DFT results

PBE0-D3(BJ) run on the gas-phase reaction WO2Br2 → WOBr2 + O finished: W-O distance to the leaving ligand in the reactant = 1.686 Å, total Wiberg-Mayer bond order to the leaving ligand = 1.85, relaxed force constant of the bond that breaks = 932 N/m, Bader charge on the leaving ligand in the reactant = -0.84 e, electronic dissociation energy to unrelaxed fragments = 714 kJ/mol
PBE0-D3(BJ) run on gas-phase reaction WCl5(OH2) → WCl5 + H2O finished: W-O distance to the leaving ligand in the reactant = 2.248 Å, total Wiberg-Mayer bond order to the leaving ligand = 0.29, relaxed force constant of the bond that breaks = 84 N/m, Bader charge on the leaving ligand in the reactant = 0.08 e, electronic dissociation energy to unrelaxed fragments = 110 kJ/mol
PBE0-D3(BJ) run on gas-phase reaction WO(OEt)4 → WO(OEt)3 + OEt finished: W-O distance to the leaving ligand in the reactant = 1.907 Å, total Wiberg-Mayer bond order to the leaving ligand = 0.81, relaxed force constant of the bond that breaks = 329 N/m, Bader charge on the leaving ligand in the reactant = -0.56 e, electronic dissociation energy to unrelaxed fragments = 448 kJ/mol
PBE0-D3(BJ) run on gas-phase reaction WCl3(OH)3 → WCl3(OH)2 + OH finished: W-O distance to the leaving ligand in the reactant = 1.856 Å, total Wiberg-Mayer bond order to the leaving ligand = 1.01, relaxed force constant of the bond that breaks = 378 N/m, Bader charge on the leaving ligand in the reactant = -0.46 e, electronic dissociation energy to unrelaxed fragments = 430 kJ/mol
PBE0-D3(BJ) run on gas-phase reaction WF5(OH) → WF5 + OH finished: W-O distance to the leaving ligand in the reactant = 1.835 Å, total Wiberg-Mayer bond order to the leaving ligand = 1.06, relaxed force constant of the bond that breaks = 411 N/m, Bader charge on the leaving ligand in the reactant = -0.46 e, electronic dissociation energy to unrelaxed fragments = 512 kJ/mol